Simulation summary

According to HSE06, NbSi2 [Cmcm] (-1.2% biaxial strain in the (001) plane) has a lowest Γ-point phonon frequency excluding acoustic modes (imaginary reported as negative) of 86.94 cm-1.

According to PBEsol, As2In5P3 [R3m, No. 160] has a lowest Γ-point phonon frequency excluding acoustic modes (imaginary reported as negative) of 33.73 cm-1.